Computed values

## monoclinic Ni5Pd2Fe2 (#12), +1.5% isotropic strain within the (010) plane
HSE06 hybrid DFT results
computed energy gap: 0.00 eV

## trigonal ordered Al0.5Ga0.5N (#156), +1.2% strain applied along the [0001] axis
HSE06@PBE results
computed energy gap: 4.09 eV

## zirconium disulphide, sheet, constrained to the SnS2 lattice
HSE06@PBE results
computed energy gap: 2.18 eV

## Ti3Ag3Ni2 (R-3m)
DFT (PBEsol) results
computed energy gap: 0.00 eV